Computed values

formula & space group & functional & remark & result \\
\hline
Cs$_{2}$ScTa$_{2}$O$_{8}$ & #123 & r²SCAN & doubtful: it includes the strain energy of another functional's geometry & E$_{form}$ -2.56 eV per atom \\
Ho8Nd4Mn5Bi & Immm & GGA-PBE & - & mean atomic volume 26.1 Å^3/atom \\